Calculated properties

Formula, Space group, System, Method, Median mean free path of heat-carrying phonons [nm], Median group velocity of heat-carrying phonons [km/s], Median lifetime of heat-carrying phonons [ps]
La2ScRhO6, P21/c, at 300 K, DFT-r2SCAN, 71, 3.1, 18